## RuSi (ruthenium silicide) (space group Pm-3m), F at an interstitial site, ground-state configuration, F in 1-fold Si coordination, matrix Si forced out of lattice positions
DFT (r2SCAN) results
minimum F-Si distance: 1.58 angstrom
d(F–V_Si) with the vacancy at the nearest ideal Si site: 0.75 angstrom

## interstitial F at the (011) twin boundary in MnP-type NiSi, 1.51 solute atoms per nm²
DFT (r2SCAN) results
shortest F–Si interatomic distance: 1.63 angstrom
shortest F–Ni interatomic distance: 2.04 angstrom
q_Bader(F solute): -0.92 e
Δδn (normal expansion, relative to clean GB): 0.26 angstrom

## Pd2Si (space group P-62m), F trapped at a vacancy of Si, the lowest of the inequivalent Si sites, F next to 1 Si, host Si displaced off the lattice sites
DFT (r2SCAN) results
minimum F-Si distance: 1.74 angstrom
d(F–V_Si) with the vacancy at the nearest ideal Si site: 0.72 angstrom